Simulation summary

Compound; Space group; Theory; Result; lab value
RhMnLa2O6; C2/m, #12; r2SCAN; "theoretical density 7.20 g cm⁻³; formation energy with respect to competing phases 21 meV atom⁻¹; atomisation energy per atom 6.04 eV atom⁻¹"; -
LiSmC2O6; R-3, #148; r2SCAN; "theoretical density 4.21 g cm⁻³; formation energy with respect to competing phases 57 meV atom⁻¹"; -
BiInLi; F-43m, #216; r2SCAN; "theoretical density 7.34 g cm⁻³; atomisation energy per atom 2.32 eV atom⁻¹; density of states at the Fermi level 0.275 per eV per atom"; -
Tl2SrCl4; P4/mmm; r2SCAN+rVV10; "theoretical density 5.48 g cm⁻³; atomisation energy per atom 3.58 eV atom⁻¹"; -
Lu(IO3)(OH)2; P1; r2SCAN+rVV10; "theoretical density 6.04 g cm⁻³; formation energy with respect to competing phases 31 meV atom⁻¹; atomisation energy per atom 4.37 eV atom⁻¹"; -
SrPd2Al2; I4/mmm; r2SCAN; "theoretical density 5.72 g cm⁻³; atomisation energy per atom 4.16 eV atom⁻¹; density of states at the Fermi level 0.515 per eV per atom"; -
LiGeBO4; I-4, #82; r2SCAN; "theoretical density 3.67 g cm⁻³; formation energy with respect to competing phases -16 meV atom⁻¹; atomisation energy per atom 5.55 eV atom⁻¹"; -
ScNb4GaSi2; C2/m; r2SCAN; "theoretical density 6.68 g cm⁻³; formation energy with respect to competing phases 43 meV atom⁻¹; atomisation energy per atom 5.88 eV atom⁻¹; density of states at the Fermi level 0.50 per eV per atom"; -
RuAsTe; P2_1/c, #14; r2SCAN+rVV10; "theoretical density 8.52 g cm⁻³; formation energy with respect to competing phases -51 meV atom⁻¹; atomisation energy per atom 4.58 eV atom⁻¹"; density = 8.58 g/cm³ (arsenopyrite type, 298 K, X-ray density)
OsTcV2; Fm-3m, #225; r2SCAN; "theoretical density 11.93 g cm⁻³; formation energy with respect to competing phases -15 meV atom⁻¹; atomisation energy per atom 6.35 eV atom⁻¹; density of states at the Fermi level 0.76 per eV per atom"; -
As2Se3; R-3m, #166; r2SCAN+rVV10; "theoretical density 5.56 g cm⁻³; formation energy with respect to competing phases 36 meV atom⁻¹; atomisation energy per atom 2.95 eV atom⁻¹"; "As2Se3 (amorphous, glass): density = 4.64 g/cm³; As2Se3 (phase not stated): cohesive energy = 2.93 eV per atom (heats of formation)"
InNb2Sb3; P-4m2, #115; r2SCAN; "theoretical density 8.41 g cm⁻³; atomisation energy per atom 3.99 eV atom⁻¹; density of states at the Fermi level 0.332 per eV per atom"; -
TlInS2; R-3m; r2SCAN; "theoretical density 6.56 g cm⁻³; formation energy with respect to competing phases -18 meV atom⁻¹; atomisation energy per atom 3.30 eV atom⁻¹"; -
Ti6C; R-3m, #166; r2SCAN; "theoretical density 4.54 g cm⁻³; formation energy with respect to competing phases 38 meV atom⁻¹; atomisation energy per atom 5.39 eV atom⁻¹; density of states at the Fermi level 0.73 per eV per atom"; -
BeThN2; R-3m; r2SCAN+rVV10; "theoretical density 6.84 g cm⁻³; atomisation energy per atom 6.47 eV atom⁻¹"; BeThN2 (hexagonal): density = 9.464 g/cm³ (X-ray density)
LiMnAs; P4/nmm; r2SCAN; "theoretical density 4.17 g cm⁻³; atomisation energy per atom 3.27 eV atom⁻¹"; density = 4.02 g/cm³ (LiMnP type, measured density)